Simulation summary

| Compound | Symmetry | System | Functional | Result |
|---|---|---|---|---|
| TaPd | P4/nmm | (101)-oriented surface, terminated by Ta over Pd | r2SCAN | outward shift δz of outer Ta atoms with respect to mid-slab -0.36 Å |
| Ruddlesden–Popper Sr₂FeO₃F | - | (101)-oriented surface, terminated by a half-occupied layer of Fe₂O₂ over OF | r2SCAN+U | local magnetic moment of the topmost Fe atoms 3.67 μ_B |